Simulation summary

dititanium nitride (Ti₂N) in No. 136, vacancy-assisted Cd migration, replacing titanium, with a titanium-site vacancy as its partner by r2SCAN meta-GGA (remark: not checked against measurements; the host rearranges differently round the pair and the lone vacancy) -> binding energy of the solute–vacancy pair (positive values mean binding) 1.08 eV